* La₃Ga₃Al (P1̄, No. 2), Sr incorporated on the La sublattice (next to 4 Al and 7 Ga), 1 in 12: HISS DOS within ~0.4 eV of EF 0.448 states/eV per atom
* MnRh4AuGa2 (P4/mmm): r2SCAN DOS within ~0.4 eV of EF 0.759 states/eV per atom, spin polarization near EF 27.17 %, largest single-site spin moment (m_max) 3.445 μ_B
* LaIrPd (Imma, No. 74): BEEF-vdW DOS within ~0.4 eV of EF 0.710 states/eV per atom
* B2 ruthenium monoaluminide, Gd incorporated on the Ru sublattice, 12.5% Gd: optB88-vdW+U DOS within ~0.4 eV of EF 0.500 states/eV per atom, spin polarization near EF 2.24 %, total magnetic moment per cell 7.268 μ_B, largest single-site spin moment (m_max) 6.935 μ_B
* MgRu2Sn2 (P4/mbm): r2SCAN DOS within ~0.4 eV of EF 0.383 states/eV per atom
* Fe₂Co₃Ni₃B₄ (Amm2, No. 38): PBEsol DOS within ~0.4 eV of EF 0.921 states/eV per atom, spin polarization near EF -39.75 %, largest single-site spin moment (m_max) 1.935 μ_B, mixing enthalpy with respect to Amm2 Co₅Ni₃B₄ and Amm2 Fe₅Ni₃B₄ 9.568 meV/atom
* Hf₄ZnN₂ (P2₁/m, No. 11), neutral interstitial N, 28-atom cell: PBEsol DOS within ~0.4 eV of EF 0.298 states/eV per atom
* IrSn2 (Fm-3m), Bi substituting for Sn, 1 in 16: vdW-DF3-opt2 DOS within ~0.4 eV of EF 0.440 states/eV per atom
* MgHf2C (P63/mmc): SOGGA DOS within ~0.4 eV of EF 0.635 states/eV per atom
* SrCuO2 (Cmcm), Hf substituting for Cu, 1 in 8: PBEsol DOS within ~0.4 eV of EF 0.296 states/eV per atom
* NbMoCo₅Pt (P1, No. 1): r2SCAN DOS within ~0.4 eV of EF 0.654 states/eV per atom, spin polarization near EF -10.63 %, largest single-site spin moment (m_max) 1.203 μ_B
* MgAuSb (I4̄m2, No. 119), neutral Mg vacancy, under -2% of biaxial strain in the (001) plane, 24-atom cell: r2SCAN+D3(BJ) DOS within ~0.4 eV of EF 0.161 states/eV per atom
* NbRuCo4 (F-43m), Cu substituting for Co, 1 in 16: r2SCAN+rVV10 DOS within ~0.4 eV of EF 0.941 states/eV per atom, spin polarization near EF -48.51 %, total magnetic moment per cell 28.52 μ_B, largest single-site spin moment (m_max) 1.886 μ_B
* Nb₂AlC MAX phase (P6₃/mmc, No. 194), Sn incorporated on the Al sublattice, 25% Sn: HSE06 DOS within ~0.4 eV of EF 0.329 states/eV per atom
* Ag₈Al₃ (C2/m, No. 12), neutral Ag vacancy (site 2 of 4), 33-atom cell: r2SCAN+SOC DOS within ~0.4 eV of EF 0.267 states/eV per atom
* Sc₂Pt₃CuSi₄ (P4̄m2, No. 115): PBEsol DOS within ~0.4 eV of EF 0.448 states/eV per atom
* Ag7In (Fm-3m): HSE06 DOS within ~0.4 eV of EF 0.200 states/eV per atom
* In₄Ga₃As₂Sb₅ (P1, No. 1): PBEsol DOS within ~0.4 eV of EF 0.512 states/eV per atom
* Ti₂Si (P31m, No. 157), neutral Si vacancy (site 2 of 2), 27-atom cell: r2SCAN DOS within ~0.4 eV of EF 0.752 states/eV per atom
* famatinite Cu3SbS4 (I-42m), Mg substituting for Cu (site 2 of 2), 1 in 12: PBEsol DOS within ~0.4 eV of EF 0.343 states/eV per atom
* Ti₄N₂PSb (P6̄m2, No. 187): optB88-vdW DOS within ~0.4 eV of EF 0.551 states/eV per atom
* K₂PdNiH₆ (P3̄m1, No. 164), Fe incorporated on the Ni sublattice, 1 in 6: HSE06 DOS within ~0.4 eV of EF 0.033 states/eV per atom, spin polarization near EF 13.25 %, total magnetic moment per cell 2 μ_B, largest single-site spin moment (m_max) 2.119 μ_B
* ZrTa₂N₄ (Cmcm, No. 63): r2SCAN+SOC DOS within ~0.4 eV of EF 0.368 states/eV per atom
* BaLaAl₂Ge₂ (P3̄m1, No. 164), Ni incorporated on the Al sublattice, 1 in 8: r2SCAN DOS within ~0.4 eV of EF 0.431 states/eV per atom